DFT results

HSE06 gives oxygen vacancy near the a-HfO₂/a-InGaZn₄O₇ interface (2.7 Å deep in the a-InGaZn₄O₇ layer measured from interface 1, bonded to 1 Ga and 3 Zn) (remark: one site in one model; one charge is only metastable; the glass itself may hold the carrier; includes a wider rearrangement of the stack; not converged with the cell's size; a lower structure may be missing; this method missed its lab check) a (+2/0) charge transition level above the VBM of amorphous InGaZn₄O₇ of 2.89 eV, an E_CBM(a-InGaZn₄O₇) − ε(+2/0) of -0.42 eV, a (+2/0) charge transition level above the VBM of amorphous HfO₂ of 2.59 eV and an E_CBM(a-HfO₂) − ε(+2/0) of 2.97 eV. TASK predicts that V_O + S near the interface of a-Al₂O₃ on a-InGaZn₄O₇ (distance from interface 1 into the amorphous Al₂O₃: 0.1 Å) (remark: one site in one model; one charge is only metastable; the glass itself may hold the carrier; includes a wider rearrangement of the stack; the same calculation in HSE06 missed its lab check) has a (+1/0) charge transition level above the VBM of amorphous InGaZn₄O₇ of -0.44 eV.